Calculations on RbKZn₂F₆ (Fm-3m) with r2SCAN+D3(BJ) yield a volume of 13 Å³ per atom.